Calculated properties

YHf3N4 (P63/mmc)
functional: DFT-r2SCAN
cell volume per atom: 12.2 Å^3/atom

t-BaSnF4
functional: DFT-r2SCAN
formation energy: -3.34 eV atom⁻¹

Ta5O8 (P4/m)
functional: r2SCAN+rVV10
cell volume per atom: 13.4 Å^3/atom

CdB6O10 (P213)
functional: DFT-r2SCAN
net magnetic moment μ: 0.00 Bohr magnetons per atom

ordered Sr0.5Ca0.5NiBN (P4/nmm)
functional: r2SCAN+rVV10
calculated E_gap: 0.00 eV

K2AlAsS(010) slab (Pbam)
functional: r2SCAN+rVV10
ionisation energy I at the semilocal level: 2.90 eV
semilocal EA: 0.62 eV

Zr2Sn (Pnma)
functional: DFT-r2SCAN
formation energy: -0.48 eV atom⁻¹

ScGaS3(001) slab (Pnma)
functional: r2SCAN+rVV10
E_surf: 0.37 J m-2

Cs2KYH6 (P4/mmm)
functional: DFT-HSE06
calculated E_gap: 1.17 eV

Ba3(O2)4 (Pmmm)
functional: DFT-r2SCAN
modulus of rigidity (G): 17 GPa
elastic modulus (E): 44 GPa

NaGdZn6Ni12O32 (Cm)
functional: DFT-HSE06
remark: the magnetic order is undecided
maximum local moment m_max: 6.81 μ_B
magnetization: 0.16 T

LiBa2BiTe(10-10) slab (P63/mmc)
functional: r2SCAN+rVV10
E_surf: 0.52 J m-2

Be2GaSi2N5 (Cc), (010) surface
functional: DFT-r2SCAN
ionization energy: 5.98 eV

Pb2LaCl2F5 (I4/mmm)
functional: r2SCAN+rVV10
ρ: 7.11 g/cc
E_coh: 4.76 eV atom⁻¹

CsHf5Ta2N8 (P-6m2)
functional: DFT-r2SCAN
cell volume per atom: 12.6 Å^3/atom

Cr3BO6 (Pnma), (121) surface
functional: DFT-r2SCAN
E_surf: 1.77 J m-2

Mn2GaCrS4 (P-3m1)
functional: DFT-HSE06
calculated E_g (direct): 1.70 eV

Na3GaSiO5 (Pna21), gap: HSE06, wavelength: 589, thickness: 500
functional: r2SCAN with independent particles and HSE06's gap, at long wavelengths
index of refraction n(λ → ∞) at the independent-particle level: 1.58
long-wavelength birefringence in the independent-particle approximation: 0.016

NaYO2 (P63/mmc)
functional: DFT-HSE06
calculated E_g (direct): 5.67 eV
calculated energy gap including spin-orbit interaction: 5.51 eV
ρ: 4.26 g/cc
decomposition energy ΔE_d (compound minus competing phases): 33 meV per atom

Rh2BiSb (Amm2)
functional: r2SCAN+rVV10
formation energy: -0.19 eV atom⁻¹

ZrInBi (P4/nmm)
functional: r2SCAN+rVV10
net magnetic moment μ: 0.00 Bohr magnetons per atom

TlSrPb2SnV3O12(001) slab (P-1)
functional: DFT-r2SCAN
ionization energy: 6.46 eV

CsNdSe2 (P63/mmc)
functional: r2SCAN+rVV10
K_0: 38 GPa

LiCa4AgAs2Se2 (Pmmn), point defect V_Se^{0}, under selenium-rich conditions
functional: DFT-HSE06
formation energy E_f: 4.76 eV